At the DFT-LDA level, VMn2Si (Fm-3m) shows a density of states within about 0.2 eV of the Fermi level of 0.834 states/eV per atom, a mean Fermi velocity of 2.471 10⁵ m/s and a largest spin moment on one atom of 0.001 μB.